Within r2SCAN+D3(BJ), PtSeTe in P3m1 is found to have a density of states within about 0.4 eV of the Fermi level of 0.285 states/eV per atom.

Within HSE06+D3(BJ), an isolated sheet of cadmium iodide in R3m (1-layer) is found to have an electron affinity of 3.53 eV.

Bi substituting for Te (site 5 of 5) in In3GaGeTe5 in C2 (1 in every 15 substituted) was studied in PBEsol, where its density of states within about 0.4 eV of the Fermi level equals 0.386 states/eV per atom.

Y3AgAu2Mg3 in Amm2 was studied in PBEsol, where its formation energy equals -0.34 eV per atom.

Within HSE06, a sheet of SrFI in P4/nmm (1 layer) is found to have an ionization potential of 7.43 eV.

Within PBEsol, HgZnS2 in P3m1 is found to have a hole mass (harmonic mean over directions) of 0.171 m_e, a shear modulus (Hill average) of 22.30 GPa, a Young's modulus (Hill average) of 60.16 GPa, an elastic constant C11 of 90.60 GPa and an elastic constant C12 of 50.19 GPa.

An isolated sheet of BiSbSeTe2 in Pm (2-layer stack) was studied in PBE+D3(BJ) (remark: doubtful), where its electron affinity equals 4.97 eV.

Sc2InGa2N5 in Cm was studied in vdW-DF-cx (remark: doubtful: it includes the strain energy of another functional's geometry), where its formation energy equals -1.05 eV per atom.